Computed values

We ran PBE0@PBE on Cd3SeTe2 in P3m1 and found that its computed electronic band gap is 1.61 eV.
When NbTaY2O8 in P-4m2 is calculated with HSE06@PBE, the computed electronic band gap is 3.86 eV.
We ran r2SCAN+rVV10 on Bi3Al2In in P3m1 and found that its computed electronic band gap is 0.00 eV.
We ran SCAN on VMo2N3 in P-3m1 (under an applied pressure of 1.5 GPa) and found that its computed electronic band gap is 0.00 eV.